- cyclic surface species [C(C(CH)(CH₃))CHCHC(CH₃)(O)CHCH] on Ru(101̄1): rev-vdW-DF2 nearest-neighbour C_ads–Ru_surf distance 2.06 Å, nearest-neighbour H_ads–Ru_surf distance 1.93 Å, nearest-neighbour O_ads–Ru_surf distance 2.06 Å, internal C-H bond length of the adsorbate 1.18 Å, longest C-C bond length in the adsorbate 1.53 Å, internal C-O bond length of the adsorbate 1.46 Å